DFT results

We ran r²SCAN on C4Re2Ti3 in R-3m (rich: C) and found that its γ (most stable face and termination, C-rich limit) is 2.27 J/m2 and its work function Φ for the most stable facet and termination at the C-rich limit is 4.15 eV.

When C6Mo3PtTa4 in P-6m2 (rich: C) is calculated with r²SCAN, the γ (most stable face and termination, C-rich limit) is 1.85 J/m2 and the work function Φ for the most stable facet and termination at the C-rich limit is 4.59 eV.